compound	symmetry	system	theory	remark	surface energy per unit area [J/m²]	observed
TiNbO4	Cmmm	(100) surface, 6.6 Å film	r2SCAN	-	0.68	-
ordered Sc₀.₅In₀.₅N	P4/mmm, No. 123	(1 1 0) surface, t_film = 4.6 Å	PBE	-	0.85	-
Li₂BiNbO₆	R3̄, No. 148	(112̄0) surface, t_film = 5.3 Å	BLYP	doubtful: it includes the strain energy of another functional's geometry	0.65	-
TiTaSi₂	Immm, No. 71	(1 0 0) surface, t_film = 5.4 Å	PBE	-	2.00	-
MnFe	P4/mmm, No. 123	(1 0 1) surface, t_film = 5.9 Å	WC	doubtful: it includes the strain energy of another functional's geometry	3.15	-
ZrPtSi	F4̄3m, No. 216	(1 1 0) surface, t_film = 6.5 Å	LDA	doubtful: it includes the strain energy of another functional's geometry	2.40	-
ordered AlP₀.₆As₀.₄	Imm2, No. 44	(1 0 0) surface, t_film = 5.9 Å	PET-MAD-S 1.6 (machine-learned potential)	-	0.96	-
Ti₂NbN₃	Immm, No. 71	(0 0 1) surface, t_film = 13.7 Å	PBE	-	2.42	-
Ti2PBr	P-6m2	(11-20) surface, 5.1 Å film	vdW-DF2	doubtful: it includes the strain energy of another functional's geometry	0.49	-
YNi₂P₂	I4/mmm, No. 139	(1 0 0) surface, t_film = 3.8 Å	PET-OMat-S (machine-learned potential)	-	1.39	-
TiNbRu2	P4/mmm	(110) surface, 4.3 Å film	r2SCAN	-	2.31	-
Cu	-	(1 1 1) surface, t_film = 10.3 Å	PW91	-	1.67	Cu (Fm-3m): mean surface energy = 1.65 J/m²
Y₃Au₂	P4/mbm, No. 127	(1 0 0) surface, t_film = 12.1 Å	PBEsol	-	1.28	-
Sr2ZrSnO6	I4/m	(100) surface, 5.8 Å film	rigid-ion Morse (force field)	-	1.61	-
cubic GaN	-	(1 1 0) surface, t_film = 9.6 Å	PBE+D3(BJ)	doubtful: it includes the strain energy of another functional's geometry	2.19	-
Lu2Pd2Pb	P4/mbm	(100) surface, 3.8 Å film	PBEsol	-	1.36	-
ordered Hf₀.₅Ti₀.₅Si₂	Amm2, No. 38	(0 1 0) surface, t_film = 5.4 Å	PET-OMat-S (machine-learned potential)	-	1.91	-
RuNiAl3	I4mm	(100) surface, 6.1 Å film	r2SCAN	-	2.45	-
galena (PbS)	Fm-3m	(110) surface, 8.3 Å film	PBE	doubtful: it includes the strain energy of another functional's geometry	0.25	-
CaF2-type CoSi₂	-	(1 1 1) surface, t_film = 15.5 Å	PET-OMat-S (machine-learned potential)	-	1.28	-
ordered NiGe₀.₅Si₀.₅	Pmn2₁, No. 31	(1 0 0) surface, t_film = 10.1 Å	PBEsol	-	1.90	-
bcc Fe	Im3̄m, No. 229	(0 0 1) surface, t_film = 8.5 Å	r2SCAN	doubtful: it includes the strain energy of another functional's geometry	2.28	Fe (Im-3m): mean surface energy = 1.95 J/m²
InGaAlP₃	P3m1, No. 156	(112̄0) surface, t_film = 7.9 Å	PET-MAD-S 1.6 (machine-learned potential)	-	0.80	-
SnGe₂Se₃	P3m1, No. 156	(112̄0) surface, t_film = 8.0 Å	PBEsol	-	0.32	-
wurtzite AlP	-	(101̄0) surface, t_film = 10.0 Å	PBE	-	0.79	-
CoCuSi₂	Pmc2₁, No. 26	(0 1 0) surface, t_film = 5.8 Å	SevenNet-0 (machine-learned potential)	-	1.40	-
V2HfTa2C5	Immm	(010) surface, 4.4 Å film	PET-OMAD-S (machine-learned potential)	-	1.64	-
VPtNi	Imm2	(010) surface, 9.1 Å film	PBEsol	doubtful: it includes the strain energy of another functional's geometry	3.10	-
NiSi2	Fm-3m	(111) surface, 9.3 Å film	PBE	doubtful: it includes the strain energy of another functional's geometry	0.99	-
Cu3Au-type TiZn₃	-	(1 1 1) surface, t_film = 17.8 Å	SevenNet-l3i5 (machine-learned potential)	-	1.18	-
ScNbB2	Pmn21	(100) surface, 7.9 Å film	PBE	-	2.48	-
IrPtGe₂	Pmn2₁, No. 31	(1 0 0) surface, t_film = 7.3 Å	SCAN	doubtful: it includes the strain energy of another functional's geometry	1.77	-